compound	space group	system	measured	method	remark	result
NiFe	C2/m	-	-	PBEsol+DMFT	-	largest lasting moment of a d shell in the paramagnet 2.081 μB; largest instantaneous moment of a d shell 2.501 μB
TaTi₃C₂Si₂	#25	-	-	DFT (PBEsol)	-	lowest optical phonon at the zone centre (negative if imaginary) 64.21 cm⁻¹
BSe	R-3m	-	-	rev-vdW-DF2	-	lowest optical phonon at the zone centre (negative if imaginary) 126.6 cm⁻¹; mean lattice thermal conductivity at 300 K 72.51 W/(m K); lattice thermal conductivity across the c axis at 300 K 106.6 W/(m K); lattice thermal conductivity along the c axis at 300 K 4.261 W/(m K); mean lattice thermal conductivity at 300 K with a single isotope of each element 149.4 W/(m K)
BaLaZr₂O₆	#123	-	-	MACE-MPA-0 (machine-learned potential)	without LO-TO splitting	highest zone-center phonon frequency 604 cm-1
LaPtC₂	#38	-	-	PET-OMat-S (machine-learned potential)	-	lowest optical phonon at the zone centre (negative if imaginary) 111.5 cm⁻¹
In₇SnPb	#149	-	-	r2SCAN+SOC	-	volume 27 Å³/atom
ZrNi₂In₃	#191	-	-	PBEsol+DMFT	-	computed band gap 0.0 eV
HgZn₃Se₄	#215	-	-	DFT-LDA	without LO-TO splitting	highest zone-center phonon frequency 221 cm-1
In₄S₄TeSe	#44	-	-	HSE06 hybrid DFT	-	computed band gap 2.5 eV
Ga₂AlP₂As	#119	(001) in-plane biaxial strain of -2.25%, no out-of-plane cell relaxation	-	r2SCAN meta-GGA	-	energy relative to the unstrained cell 14.01 meV/atom; mean in-plane stress, positive in tension -4.813 GPa
ZrS2	I4/m	-	ZrS2 (P-3m1): band gap = 1.82 eV	HISS	-	computed band gap 2.4 eV
MgTiIrRh	F-43m	-	-	DFT-LDA	-	density of states within about 0.2 eV of the Fermi level 0.127 states/eV per atom; shear modulus (Hill average) 103.0 GPa; Young's modulus (Hill average) 265.9 GPa; elastic constant C11 341.7 GPa; elastic constant C12 145.9 GPa; elastic constant C44 106.6 GPa
Mg₂Cd₂S₃Se	#160	-	-	TPSSh	-	computed band gap 2.1 eV
YSc₂GaN₄	#25	-	-	PET-OMAD-S (machine-learned potential)	-	volume 14 Å³/atom
wurtzite beryllium monosulfide	#186	(0001) in-plane biaxial strain of +1%	-	r2SCAN meta-GGA	-	lowest optical phonon at the zone centre (negative if imaginary) 166.0 cm⁻¹; mean lattice thermal conductivity at 300 K 104.6 W/(m K); lattice thermal conductivity across the c axis at 300 K 105.3 W/(m K); lattice thermal conductivity along the c axis at 300 K 103.1 W/(m K); mean lattice thermal conductivity at 300 K with a single isotope of each element 111.9 W/(m K)
C15 TaCr₂	-	-	-	HSE06 hybrid DFT	without LO-TO splitting	highest zone-center phonon frequency 423 cm-1